| Crystal | Case | Theory | Remark | Result |
|---|---|---|---|---|
| clean Si(001)-2×1, strained by +1.5% in its plane | reaction Si2H6(g) → Si2H5* + H* (dissociative adsorption) at the two atoms of one dimer (bare Si and bare Si), 2.44 nm² cell | RPBE//r2SCAN+rVV10 | r2SCAN+rVV10 missed its lab check on barriers | ΔE‡ (from the adsorbed state) 0.16 eV; transition-state energy relative to the separated reactants 0.28 eV; reverse reaction barrier 1.91 eV; ΔE‡_overall, largest rise from any state to a subsequent one 0.28 eV |
| amorphous SiO2 with 4.1 OH per nm² | reaction C2H5O* + H2O → EtOH + OH* at a full inhibitor layer of ethanol (bound by EtOH + OH* → C2H5O* + H2O; 3.4 per nm²), 1.45 nm² cell | optB88-vdW//r2SCAN+rVV10 | r2SCAN+rVV10 missed its lab check on layers' densities and losses; a lower path may exist; one patch of a glass that a learned potential made; the slab has a lower form | barrier height measured from the adsorbed state 1.55 eV; transition-state energy relative to the separated reactants 0.94 eV |